Calculated properties

Crystal & Symmetry & Case & Method & Remark & Result \\
\hline
orthorhombic ordered Cd$_{0.25}$Hg$_{0.75}$Te & Amm2 & sheared by +1.8% between the [001] and [100] axes & HSE12 & doubtful: the result may have an error that comes from the set-up or the analysis & total energy per atom referenced to zero strain 1.214 meV atom⁻¹; σ$_{shear}$ 0.542 GPa \\
VCrNi8 & P4/m & +1.2% biaxial strain in the (001) plane & SevenNet-0 (machine-learned potential) & - & total energy per atom referenced to zero strain 1.339 meV atom⁻¹; average in-plane normal stress (+ tensile, − compressive) 1.639 GPa \\
Mg2SeTe & P4/mmm & +3.38% shear strain between [100] and [001] & MACE-MPA-0 (machine-learned potential) & - & total energy per atom referenced to zero strain 2.752 meV atom⁻¹; σ$_{shear}$ 1.095 GPa \\
cubic TiTaCr$_{4}$ & F-43m & +2% (110) biaxial strain, out-of-plane dimension fixed & MACE-MPA-0 (machine-learned potential) & - & total energy per atom referenced to zero strain 14.11 meV atom⁻¹; average in-plane normal stress (+ tensile, − compressive) 7.917 GPa \\